Calculated properties

- GaAs [F-43m], ordered substitutional alloy with Zn occupying 1/8 of the Ga sites, neutral Ga7ZnAs8 cell of symmetry F-43m, in tension along [111], other stresses relaxed: DFT-PBEsol true tensile stress at 15% strain 12.7 GPa, true tensile stress at 17.5% strain 13.1 GPa, true tensile stress at 18.8% strain 13.0 GPa, true tensile stress at 20% strain 10.4 GPa
- AlN [P63mc], wurtzite structure, in tension along [2-1-10], other stresses relaxed: RPBE true tensile stress at 1% strain 3.05 GPa, true tensile stress at 2.5% strain 7.36 GPa, true tensile stress at 5% strain 13.8 GPa, true tensile stress at 7.5% strain 19.5 GPa, true tensile stress at 10% strain 24.4 GPa, true tensile stress at 12.5% strain 28.5 GPa
- TiN [Fm-3m], in tension along [110], other stresses relaxed: DFT-r2SCAN true tensile stress at 1% strain 4.73 GPa, true tensile stress at 2.5% strain 11.3 GPa, true tensile stress at 5% strain 20.9 GPa, true tensile stress at 7.5% strain 29.2 GPa, true tensile stress at 10% strain 36.1 GPa, true tensile stress at 12.5% strain 41.8 GPa
- InP [F-43m], in uniaxial strain normal to (100), lateral lattice held: DFT-r2SCAN true tensile stress at 18% strain 13.9 GPa, true tensile stress at 21% strain 15.4 GPa, true tensile stress at 24% strain 16.7 GPa, true tensile stress at 27% strain 17.8 GPa, true tensile stress at 30% strain 18.6 GPa, true tensile stress at 33% strain 19.1 GPa
- SiO2 [P3121], α-quartz structure, in tension along [0001], other stresses relaxed: DFT-PBEsol true tensile stress at 37.5% strain 58.7 GPa, true tensile stress at 40% strain 63.7 GPa, true tensile stress at 42.5% strain 68.5 GPa, true tensile stress at 45% strain 72.9 GPa
- GaN [P63mc], ordered alloy with In on 1 of 4 Ga sites, wurtzite structure, neutral Ga3InN4 cell of symmetry P3m1, In fills whole (0001) planes, in tension along [0001], other stresses relaxed: RPBE true tensile stress at 13.2% strain 24.2 GPa, true tensile stress at 13.8% strain 24.1 GPa, true tensile stress at 14.4% strain 23.9 GPa, true tensile stress at 15% strain 23.2 GPa
- TaN [P-6m2], WC-type structure, under a constant hydrostatic pressure of 8 GPa, in tension along [0001], other stresses relaxed, stress and strain counted from the hydrostatic state: RPBE (remark: past the first instability in r2SCAN) true tensile stress at 17.5% strain 91.9 GPa, true tensile stress at 20% strain 99.1 GPa, true tensile stress at 22.5% strain 105.1 GPa, true tensile stress at 25% strain 109.8 GPa, true tensile stress at 27.5% strain 113.4 GPa, true tensile stress at 30% strain 115.3 GPa